Computed values

At the DFT-r2SCAN level, AgCuPS4 (I-4) shows a formation energy from the elements of -0.28 eV/atom.

At the DFT-HSE06 level, Sn2Ge4SiC (Fmm2) shows a formation energy from the elements of 0.34 eV/atom.